First-principles data

| formula | symmetry | theory | remark | result |
|---|---|---|---|---|
| In$_4$PAsBiSb | Pm | DFT-r2SCAN | - | mean interatomic distance between antimony and its 4 nearest neighbouring atoms 2.813 Å; mean interatomic distance between bismuth and its 4 nearest neighbouring atoms 2.854 Å |
| Ag$_6$SbAsO$_8$ | P23 | DFT-r2SCAN | doubtful | mean interatomic distance between antimony and its 4 nearest neighbouring atoms 1.899 Å |
| Ga3Al2N2Sb3 | Cm | DFT-r2SCAN | - | mean interatomic distance between antimony and its 4 nearest neighbouring atoms 2.631 Å |
| Ir$_4$Sb$_3$AsTe$_4$ | P1 | DFT-HSE06 | - | mean interatomic distance between antimony and its 4 nearest neighbouring atoms 2.657 Å |
| Ga$_4$Al$_4$As$_6$BiSb | Pm | DFT-PBEsol | - | mean interatomic distance between antimony and its 4 nearest neighbouring atoms 2.609 Å; mean interatomic distance between bismuth and its 4 nearest neighbouring atoms 2.659 Å |
| ordered GaSb$_{0.75}$As$_{0.25}$ | Amm2 | DFT-r2SCAN | - | mean interatomic distance between antimony and its 4 nearest neighbouring atoms 2.646 Å |
| Ga$_4$Al$_2$PSb$_4$As | P1 | DFT-HSE06 | - | mean interatomic distance between antimony and its 4 nearest neighbouring atoms 2.648 Å |
| Sr$_2$Cu$_2$SbAs | Imma | DFT-r2SCAN | - | mean interatomic distance between antimony and its 4 nearest neighbouring atoms 2.812 Å |
| InAl3P2Sb2 | Cm | DFT-r2SCAN | - | mean interatomic distance between antimony and its 4 nearest neighbouring atoms 2.648 Å |
| Zn4P2SbAs5 | Cm | DFT-r2SCAN | - | mean interatomic distance between antimony and its 4 nearest neighbouring atoms 2.599 Å; mean interatomic distance between arsenic and its 4 nearest neighbouring atoms 2.418 Å |
| monoclinic InGaAl₄Sb₂As₄ | #8 | DFT-HSE06 | - | mean interatomic distance between antimony and its 4 nearest neighbouring atoms 2.640 Å; mean interatomic distance between arsenic and its 4 nearest neighbouring atoms 2.521 Å |
| Ga$_4$B$_2$P$_4$SbAs | C222 | DFT-r2SCAN | - | mean interatomic distance between antimony and its 4 nearest neighbouring atoms 2.515 Å |
| GaAl$_7$Sb$_7$As | Pmm2 | DFT-HSE06 | - | mean interatomic distance between antimony and its 4 nearest neighbouring atoms 2.662 Å |
| SrPt$_4$Sb$_4$P$_2$ | Cc | DFT-r2SCAN | - | mean interatomic distance between antimony and its 4 nearest neighbouring atoms 2.653 Å; mean interatomic distance between phosphorus and its 4 nearest neighbouring atoms 2.462 Å |
| In$_3$GaSb$_2$As$_2$ | Amm2 | DFT-PBEsol | - | mean interatomic distance between antimony and its 4 nearest neighbouring atoms 2.782 Å |
| GaIn3Sb2PAs | Pm | DFT-r2SCAN | - | mean interatomic distance between antimony and its 4 nearest neighbouring atoms 2.756 Å |